Q: What does HISS give for the (110) surface of CsVCl₆ (cesium vanadium chloride) in #216 (thickness t = 14.2 Å) (remark: doubtful: it includes the strain energy of another functional's geometry)?
A: The surface energy σ is 0.04 J/m2.

Task: estimate the DFT-r2SCAN result for the (110) surface of Sc-Pd-Ga compound ScPd₆Ga₂ in #12 (thickness t = 7.7 Å).
Answer: surface energy σ 1.44 J/m2